DFT results

Ga2AsBi (P-4m2), (110) biaxial strain, ε = -1.5% by SevenNet-0 (machine-learned potential) => energy relative to the unstrained cell 1.970 meV/atom, mean in-plane stress, positive in tension -0.761 GPa
Tl5Ga3 (C2/m) by PET-OMAD-S (machine-learned potential) (remark: doubtful: it relaxed to a cell whose proportions differ from the given one's by over 8%) => energy of formation 0.11 eV/atom
ordered PbZr0.5Ti0.5O3 (Pmm2), starting from the Pm structure by PBE+U (remark: doubtful: it includes the strain energy of another functional's geometry) => energy relative to the Pmm2 structure 0.02 meV/atom
In3Na5O4 (Pmm2), +0.5% uniaxial strain along [010] by revPBE => computed band gap 0.00 eV
LuPtGa2 (P4/mmm) by GGA-PBEsol => energy of formation -0.70 eV/atom
ordered PbZr0.5Hf0.5O3 (P4mm) by GGA-PBE => volume 14.7 Å³/atom
Sc2S2Se (P-3m1) by PBE+D3(BJ) => volume 27.0 Å³/atom
ordered SnS0.4Se1.6 (P-3m1) by optB88-vdW => volume 26.7 Å³/atom
LaMnAg2 (P4/mmm) by LDA (VWN) => density of states within about 0.2 eV of the Fermi level 0.766 states/eV per atom, mean Fermi velocity 3.940 10⁵ m/s, spin polarisation near the Fermi level -21.60 %, largest spin moment on one atom 3.784 μB
TaSTe (P-6m2), cell parameters taken from ReSTe by LAK => density of states within about 0.2 eV of the Fermi level 0.915 states/eV per atom
RbNbS3 (Amm2) by GGA-PBEsol (remark: without LO-TO splitting) => top optical phonon 409 cm-1
L12 Pt3Fe by WC (remark: not the ground state) => density of states within about 0.2 eV of the Fermi level 1.084 states/eV per atom, mean Fermi velocity 3.060 10⁵ m/s, spin polarisation near the Fermi level -35.22 %, largest spin moment on one atom 3.273 μB; vs measured: ordered moment 3.3 μB (Cu3Au type, for Fe, 0 K, saturation moment)
PbGa5P4 (R3m) by RPBE => volume 23.4 Å³/atom
Ga3ScO6 (R3) by GGA-PBEsol => density 5.701 g/cm³, mean distance to the nearest neighbour 1.946 Å, lattice constant a 5.084 Å, lattice constant c 13.67 Å, mean distance from the Sc site to its 6 nearest neighbours 2.108 Å
ordered Sb2Se0.75Te0.25 (P3m1), (0001) biaxial strain, ε = -3.6% by GGA-PBE => volume 29.0 Å³/atom
WHf2SiO8 (P3m1), at 8 GPa by PET-OMat-S (machine-learned potential) => volume 24.4 Å³/atom
K5Cr8O16 (P-1) by r2SCAN meta-GGA => largest spin moment on one atom 2.780 μB
GeSi5N8 (I-4), +3% biaxial strain in the (001) plane by HSE06@PBE => computed smallest direct gap 4.876 eV
calcium titanate (CaTiO3) (R-3) by HSEsol => computed band gap 5.30 eV; vs measured: CaTiO3 (Pnma): band gap 3.6 eV (approximate)
hafnium silicate (HfSiO4) (Ima2), pressurized to 3 GPa by GGA-PBEsol => mean electron mass 0.94 m_e
AgCr2Ga3O8 (Pmna) by r2SCAN meta-GGA => net moment 0.43 μB/atom
ordered Ta0.5Nb0.5HfGe2 (Pmmm), (001) biaxial strain, ε = +2.4% by PBE+D3(BJ) => density of states within about 0.2 eV of the Fermi level 0.508 states/eV per atom, energy relative to the unstrained cell 10.56 meV/atom, mean in-plane stress, positive in tension 4.105 GPa
SnCdZn2O4 (Pm) by HSE06@PBE => computed smallest direct gap 1.867 eV
CoNiAl2 (P3m1) by MACE-MPA-0 (machine-learned potential) => bulk modulus 144 GPa
InGaN2 (P3m1) by DFT-LDA => hole mass (harmonic mean over directions) 0.199 m_e
ordered Ba0.5Sr0.5ZrO3 (Cmcm), (001) biaxial strain, ε = -0.8% by GGA-PBE => energy relative to the unstrained cell 1.805 meV/atom, mean in-plane stress, positive in tension -2.357 GPa
zinc silicon nitride (ZnSiN2) (P3m1) by DFT-LDA => hole mass (harmonic mean over directions) 0.734 m_e
ordered Ti2In0.5Al0.5C (P-6m2), (0001) biaxial strain, ε = +1.5% by PET-OMAD-S (machine-learned potential) => energy relative to the unstrained cell 5.970 meV/atom, mean in-plane stress, positive in tension 4.415 GPa
AlBiO4 (I-4) by GW (G₀W₀@PBE) => computed band gap 3.56 eV
SrAs2O6 (P-31m), at 8 GPa by PET-OMat-S (machine-learned potential) (remark: without LO-TO splitting) => top optical phonon 751 cm-1
KRe2S6 (Fd-3m) by MACE-MPA-0 (machine-learned potential) (remark: without LO-TO splitting) => top optical phonon 362 cm-1
2H-gallium arsenide, uniaxial strain ∥ [1-100]: -2.4% by Tersoff (force field) => lowest optical phonon at the zone centre (negative if imaginary) 92.21 cm⁻¹